{"compound": "BaCu3O4", "space_group": "Cmmm", "system": "V substituting for Cu (site 1 of 2), 1 in 12", "method": "r2SCAN", "remark": "doubtful", "substitutional energy [eV]": -2.33}